DFT results

1. TaMoO4 in I41md: PET-OMat-S (machine-learned potential) (remark: doubtful: it relaxed to a cell whose proportions differ from the given one's by over 8%) bulk modulus B 203 GPa
2. LiBiI4 in Imma, biaxial ε_∥ = +1%, (001) plane: PBE average electron effective mass 0.41 m₀
3. CdZnSeTe in P3m1: RPBE enthalpy of formation -0.48 eV per atom
4. K5CuSb2 in R-3m: PBEsol (remark: doubtful) mean high-frequency relative permittivity 6.748, long-wavelength refractive index n_∞ averaged over polarisation directions 2.598
5. ordered InP0.5As0.5 in P-4m2: PBEsol relative energy vs. the P3m1 polymorph -2.29 meV/atom
6. MoN in F-43m: PBE density ρ 7.274 g/cc, average distance from each atom to its closest neighbor 2.013 Å, lattice constant a 4.648 Å, minimum nearest-neighbour distance for Mo 2.013 Å; vs measured: MoN (hexagonal): density 9.2 g/cm³ (298 K)
7. CoMo3 in R-3m: PBE (remark: not the ground state) net magnetic moment μ 0.00 μB per atom
8. SiC3O8 in C2: HSE06 computed bandgap energy 8.96 eV